Within r2SCAN, Sr4MgFe3O12 [#229] is found to have a magnetic moment per atom of 0.5 μ_B/atom. Diffusion of interstitial Fe in 3C-SiC (charge state 0, unpaired electrons: 2) was studied in HSE06, where its migration barrier in all three dimensions equals 2.65 eV. Within r2SCAN, a (11-20) slab of Fe7Al2 [#164] (Fe7Al2 termination above Fe7Al2) is found to have a scalar surface stress ½ Tr f (positive if tensile) of 1.3 N/m. Within HSE06, a (10-14) slab of NASICON-type AgTi2(PO4)3 (O termination above TiO, from the bulk band edges) is found to have an IP of 7.7 eV.